crystal & system & method & remark & result \\
\hline
OH⁻ + BCl fragmentation channel in DEA to gaseous BCl(OH) & - & CCSD(T)//ωB97X-D3(BJ) & not checked against measurements & thermodynamic threshold energy at 0 K 2.70 eV \\
AlCl3* on m-HfO2(001) fluorinated with 7.6 bridging F per nm² & non-dissociative adsorption, θ = 0.95 nm⁻² & HSE06-D3//r2SCAN+rVV10 & not checked against measurements; one of several forms of this termination; counts from the monomer, though the vapour can be largely dimers; the surface is metastable, as it has a lower form & adsorbate binding energy E_b (more negative = stronger binding) -2.52 eV \\